At the PBEsol + Kubo-Greenwood level, randomly distributed Al_Ti substitutional defects in titanium nitride TiN (Fm3̄m) (Ti-site fraction 6%, overall site fraction 2.9/100, no phonons, direction-averaged) (remark: not checked against measurements) shows a residual resistivity ρ_0 of 12.9 uOhm cm and a specific residual resistivity of the defects ρ_0/c of 4.5 μΩ cm per % of sites. At the ωB97M-V/SMD//B3LYP-D4 level, the third intermediate in the aqueous cleavage of the Si-N bond of Si(NH2)2F-NHSiH3 (a cluster model of silicon nitride) by acid hydrolysis with H3O⁺ (4 further explicit waters, etchant at 1 mol/L, associative path; at this point: adduct) shows a WBI of the Si–N bond to the leaving group of 0.45, an intrinsic atomic orbital partial charge on the central silicon atom of 1.84 e, an IAO charge on the leaving N of -0.93 e and a new-bond Si–O Wiberg index of 0.73.